DFT results

- wurtzite Al0.86Sc0.14N(0001) thin-film capacitor with its top and bottom Mo(111) electrodes shorted together, 8 cation planes thick, ordered alloy with zigzag chains of the rarer cation, bcc Mo strained to fit the film, abrupt single-domain model, planes counted from the interface that the polarization points away from: r2SCAN+rVV10 (remark: not checked against measurements; the electrode is strained by up to 5.8%) out-of-plane polar shift between the cation and anion sublattices at cation layer 1 0.55 angstrom, out-of-plane polar shift between the cation and anion sublattices at cation layer 2 0.55 angstrom, out-of-plane polar shift between the cation and anion sublattices at cation layer 3 0.56 angstrom, out-of-plane polar shift between the cation and anion sublattices at cation layer 4 0.55 angstrom, out-of-plane polar shift between the cation and anion sublattices at cation layer 5 0.55 angstrom, out-of-plane polar shift between the cation and anion sublattices at cation layer 6 0.57 angstrom
- FE BaTiO3 (tetragonal, P4mm, (001) orientation) contacted on both sides by TiC(001) electrodes shorted together, 16 cation planes thick, ending in TiO2 below and BaO above, rock-salt TiC strained to fit the film, abrupt single-domain model, polarized toward the top interface, planes counted from the interface that the polarization points away from: r2SCAN+rVV10 (remark: not checked against measurements; the electrode is strained by up to 8.2%) out-of-plane polar shift between the cation and anion sublattices at cation layer 1 0.14 angstrom, out-of-plane polar shift between the cation and anion sublattices at cation layer 2 0.08 angstrom, out-of-plane polar shift between the cation and anion sublattices at cation layer 3 0.12 angstrom, out-of-plane polar shift between the cation and anion sublattices at cation layer 4 0.10 angstrom, out-of-plane polar shift between the cation and anion sublattices at cation layer 5 0.12 angstrom, out-of-plane polar shift between the cation and anion sublattices at cation layer 6 0.10 angstrom
- a shorted capacitor of wurtzite AlN (0001) between Ti-ended TiN(111) electrodes, 16 cation planes thick, rock-salt TiN strained to fit the film, abrupt single-domain model, planes counted from the interface that the polarization points away from: r2SCAN+rVV10 (remark: not checked against measurements) out-of-plane polar shift between the cation and anion sublattices at cation layer 1 0.58 angstrom, out-of-plane polar shift between the cation and anion sublattices at cation layer 2 0.59 angstrom, out-of-plane polar shift between the cation and anion sublattices at cation layer 3 0.59 angstrom, out-of-plane polar shift between the cation and anion sublattices at cation layer 4 0.59 angstrom, out-of-plane polar shift between the cation and anion sublattices at cation layer 5 0.59 angstrom, out-of-plane polar shift between the cation and anion sublattices at cation layer 6 0.59 angstrom
- a shorted capacitor of tetragonal (P4mm) BaTiO3 (001) between RuO2-ended SrRuO3(001) electrodes, 17 cation planes thick, ending in BaO, cubic perovskite SrRuO3 strained to fit the film, abrupt single-domain model, planes counted from the interface that the polarization points away from: r2SCAN+rVV10 (remark: not checked against measurements) out-of-plane polar shift between the cation and anion sublattices at cation layer 1 0.03 angstrom, out-of-plane polar shift between the cation and anion sublattices at cation layer 2 0.08 angstrom, out-of-plane polar shift between the cation and anion sublattices at cation layer 3 0.07 angstrom, out-of-plane polar shift between the cation and anion sublattices at cation layer 4 0.08 angstrom, out-of-plane polar shift between the cation and anion sublattices at cation layer 5 0.07 angstrom, out-of-plane polar shift between the cation and anion sublattices at cation layer 6 0.08 angstrom
- shorted AlN thin-film capacitor (wurtzite structure, (0001) orientation) with ZrB2(0001) electrodes terminated by zirconium, 8 cation planes thick, AlB2-type ZrB2 strained to fit the film, abrupt single-domain model, planes counted from the interface that the polarization points away from: r2SCAN+rVV10 (remark: not checked against measurements) out-of-plane polar shift between the cation and anion sublattices at cation layer 1 0.65 angstrom, out-of-plane polar shift between the cation and anion sublattices at cation layer 2 0.61 angstrom, out-of-plane polar shift between the cation and anion sublattices at cation layer 3 0.62 angstrom, out-of-plane polar shift between the cation and anion sublattices at cation layer 4 0.62 angstrom, out-of-plane polar shift between the cation and anion sublattices at cation layer 5 0.62 angstrom, out-of-plane polar shift between the cation and anion sublattices at cation layer 6 0.62 angstrom
- (0001)-oriented wurtzite AlN between short-circuited silicon-terminated CoSi2(001) electrodes, 8 cation planes thick, fluorite-type CoSi2 strained to fit the film, abrupt single-domain model, planes counted from the interface that the polarization points away from: r2SCAN+rVV10 (remark: not checked against measurements; an electrode reconstructed) out-of-plane polar shift between the cation and anion sublattices at cation layer 1 0.59 angstrom, out-of-plane polar shift between the cation and anion sublattices at cation layer 2 0.61 angstrom, out-of-plane polar shift between the cation and anion sublattices at cation layer 3 0.60 angstrom, out-of-plane polar shift between the cation and anion sublattices at cation layer 4 0.61 angstrom, out-of-plane polar shift between the cation and anion sublattices at cation layer 5 0.61 angstrom, out-of-plane polar shift between the cation and anion sublattices at cation layer 6 0.60 angstrom
- short-circuited NiAl(110)/wurtzite AlN(0001)/NiAl(110) capacitor, 8 cation planes thick, CsCl-type NiAl strained to fit the film, abrupt single-domain model, planes counted from the interface that the polarization points away from: r2SCAN+rVV10 (remark: not checked against measurements; the electrode is strained by up to 6.0%) out-of-plane polar shift between the cation and anion sublattices at cation layer 1 0.58 angstrom, out-of-plane polar shift between the cation and anion sublattices at cation layer 2 0.59 angstrom, out-of-plane polar shift between the cation and anion sublattices at cation layer 3 0.59 angstrom, out-of-plane polar shift between the cation and anion sublattices at cation layer 4 0.59 angstrom, out-of-plane polar shift between the cation and anion sublattices at cation layer 5 0.59 angstrom, out-of-plane polar shift between the cation and anion sublattices at cation layer 6 0.59 angstrom
- a shorted capacitor of polar (Pca21) Hf0.5Zr0.5O2 (111) between Ru(0001) electrodes, 6 cation planes thick, ordered alloy, hcp Ru strained to fit the film, abrupt single-domain model, polarization counted from cubic fluorite, with 1/2 F added for each outermost cation at its top interface, polarized away from the top interface, planes counted from the interface that the polarization points away from: r2SCAN+rVV10 (remark: not checked against measurements) out-of-plane polar shift between the cation and anion sublattices at cation layer 1 0.44 angstrom, out-of-plane polar shift between the cation and anion sublattices at cation layer 2 0.18 angstrom, out-of-plane polar shift between the cation and anion sublattices at cation layer 3 0.18 angstrom, out-of-plane polar shift between the cation and anion sublattices at cation layer 4 0.18 angstrom, out-of-plane polar shift between the cation and anion sublattices at cation layer 5 0.18 angstrom, out-of-plane polar shift between the cation and anion sublattices at cation layer 6 0.23 angstrom
- T-phase (P4mm) BaTiO3 (001) layer between two grounded Pt (001) contacts, 16 cation planes thick, ending in TiO2 below and BaO above, fcc Pt strained to fit the film, abrupt single-domain model, polarized toward the top interface, reached by spontaneous reversal from the opposite polarity, planes counted from the interface that the polarization points away from: r2SCAN+rVV10 (remark: not checked against measurements) out-of-plane polar shift between the cation and anion sublattices at cation layer 1 0.07 angstrom, out-of-plane polar shift between the cation and anion sublattices at cation layer 2 0.16 angstrom, out-of-plane polar shift between the cation and anion sublattices at cation layer 3 0.16 angstrom, out-of-plane polar shift between the cation and anion sublattices at cation layer 4 0.15 angstrom, out-of-plane polar shift between the cation and anion sublattices at cation layer 5 0.16 angstrom, out-of-plane polar shift between the cation and anion sublattices at cation layer 6 0.15 angstrom
- shorted GaN thin-film capacitor (wurtzite structure, (0001) orientation) with MoN(0001) electrodes terminated by nitrogen, 8 cation planes thick, NiAs-type MoN strained to fit the film, abrupt single-domain model, planes counted from the interface that the polarization points away from: r2SCAN+rVV10 (remark: not checked against measurements; an electrode reconstructed) out-of-plane polar shift between the cation and anion sublattices at cation layer 1 0.65 angstrom, out-of-plane polar shift between the cation and anion sublattices at cation layer 2 0.67 angstrom, out-of-plane polar shift between the cation and anion sublattices at cation layer 3 0.67 angstrom, out-of-plane polar shift between the cation and anion sublattices at cation layer 4 0.67 angstrom, out-of-plane polar shift between the cation and anion sublattices at cation layer 5 0.67 angstrom, out-of-plane polar shift between the cation and anion sublattices at cation layer 6 0.67 angstrom
- a shorted capacitor of polar (Pca21) HfO2 (111) between Si-ended CoSi2(111) electrodes, 6 cation planes thick, fluorite-type CoSi2 strained to fit the film, abrupt single-domain model, polarization counted from cubic fluorite, planes counted from the interface that the polarization points away from: r2SCAN+rVV10 (remark: not checked against measurements; the electrode is strained by up to 5.3%) out-of-plane polar shift between the cation and anion sublattices at cation layer 1 0.14 angstrom, out-of-plane polar shift between the cation and anion sublattices at cation layer 2 0.19 angstrom, out-of-plane polar shift between the cation and anion sublattices at cation layer 3 0.18 angstrom, out-of-plane polar shift between the cation and anion sublattices at cation layer 4 0.18 angstrom, out-of-plane polar shift between the cation and anion sublattices at cation layer 5 0.18 angstrom, out-of-plane polar shift between the cation and anion sublattices at cation layer 6 0.23 angstrom
- wurtzite ZnO(0001) thin-film capacitor with its top and bottom Pt(111) electrodes shorted together, 8 cation planes thick, fcc Pt strained to fit the film, abrupt single-domain model, planes counted from the interface that the polarization points away from: r2SCAN+rVV10 (remark: not checked against measurements) out-of-plane polar shift between the cation and anion sublattices at cation layer 1 0.59 angstrom, out-of-plane polar shift between the cation and anion sublattices at cation layer 2 0.63 angstrom, out-of-plane polar shift between the cation and anion sublattices at cation layer 3 0.64 angstrom, out-of-plane polar shift between the cation and anion sublattices at cation layer 4 0.64 angstrom, out-of-plane polar shift between the cation and anion sublattices at cation layer 5 0.64 angstrom, out-of-plane polar shift between the cation and anion sublattices at cation layer 6 0.64 angstrom
- a shorted capacitor of tetragonal (P4mm) PbTiO3 (001) between TiN(001) electrodes, 16 cation planes thick, ending in TiO2 below and PbO above, rock-salt TiN strained to fit the film, abrupt single-domain model, polarized away from the top interface, planes counted from the interface that the polarization points away from: r2SCAN+rVV10 (remark: not checked against measurements; the electrode is strained by up to 8.1%) out-of-plane polar shift between the cation and anion sublattices at cation layer 1 0.61 angstrom, out-of-plane polar shift between the cation and anion sublattices at cation layer 2 0.38 angstrom, out-of-plane polar shift between the cation and anion sublattices at cation layer 3 0.51 angstrom, out-of-plane polar shift between the cation and anion sublattices at cation layer 4 0.35 angstrom, out-of-plane polar shift between the cation and anion sublattices at cation layer 5 0.47 angstrom, out-of-plane polar shift between the cation and anion sublattices at cation layer 6 0.33 angstrom
- wurtzite AlN(0001) thin-film capacitor with its top and bottom Nb(110) electrodes shorted together, 8 cation planes thick, bcc Nb strained to fit the film, abrupt single-domain model, planes counted from the interface that the polarization points away from: r2SCAN+rVV10 (remark: not checked against measurements) out-of-plane polar shift between the cation and anion sublattices at cation layer 1 0.60 angstrom, out-of-plane polar shift between the cation and anion sublattices at cation layer 2 0.59 angstrom, out-of-plane polar shift between the cation and anion sublattices at cation layer 3 0.60 angstrom, out-of-plane polar shift between the cation and anion sublattices at cation layer 4 0.60 angstrom, out-of-plane polar shift between the cation and anion sublattices at cation layer 5 0.59 angstrom, out-of-plane polar shift between the cation and anion sublattices at cation layer 6 0.59 angstrom
- (0001)-oriented wurtzite AlN between short-circuited nickel-terminated NiSi2(001) electrodes, 8 cation planes thick, fluorite-type NiSi2 strained to fit the film, abrupt single-domain model, planes counted from the interface that the polarization points away from: r2SCAN+rVV10 (remark: not checked against measurements; an electrode reconstructed) out-of-plane polar shift between the cation and anion sublattices at cation layer 1 0.55 angstrom, out-of-plane polar shift between the cation and anion sublattices at cation layer 2 0.58 angstrom, out-of-plane polar shift between the cation and anion sublattices at cation layer 3 0.58 angstrom, out-of-plane polar shift between the cation and anion sublattices at cation layer 4 0.58 angstrom, out-of-plane polar shift between the cation and anion sublattices at cation layer 5 0.58 angstrom, out-of-plane polar shift between the cation and anion sublattices at cation layer 6 0.58 angstrom